Simulation summary

We ran r2SCAN meta-GGA on CoCuS₂ (P2₁/m) and found that its ΔEf is -0.41 eV/atom.